Calculated properties

At the r2SCAN+rVV10 level, Mn substituting for Ti at the head-to-tail 90° (101) domain wall in tetragonal PbTiO3 (charge 0, defect at (0.5, 0.5, 0.5) of the non-polar parent's cell, one defect per 89 Å² of wall) shows a min. Mn bond length (most stable DW site) of 1.80 Å, a Bader charge of Mn at its most stable site at the domain wall of 1.99 e, a magnetic moment of Mn (at its best place at the wall) of 2.64 μB, a min. Mn bond length (preferred domain) of 1.77 Å, a Bader charge on Mn in the energetically favoured domain of 1.98 e and a magnetic moment of Mn (in its preferred domain) of 2.62 μB.